Simulation summary

* H-decorated O vacancy near the interface of amorphous SiO<sub>2</sub> on amorphous InGaZnO<sub>4</sub>, 6.4 angstroms inside the InGaZnO<sub>4</sub> (amorphous) from interface 1: r²SCAN (remark: one site in one model; the defect moves or rebonds away from this site; a lower structure may be missing; the passivant doesn't stay bonded at the defect; includes a wider rearrangement of the stack; an unsure charge correction; its depth differs with its charge; not checked against measurements) hydrogen binding energy with respect to interstitial H 6.0 Å into amorphous InGaZnO<sub>4</sub> (positive = bound), Fermi level at the valence-band maximum of amorphous InGaZnO<sub>4</sub> -0.29 eV, E<sub>bind</sub> (> 0 if bound) relative to interstitial H 6.0 Å into amorphous InGaZnO<sub>4</sub>, E<sub>F</sub> at mid-gap (a-InGaZnO<sub>4</sub>) -0.29 eV, E<sub>b</sub> (positive if bound) vs. interstitial H 6.0 Å into amorphous InGaZnO<sub>4</sub>, E<sub>F</sub> at the conduction band minimum of amorphous InGaZnO<sub>4</sub> -0.29 eV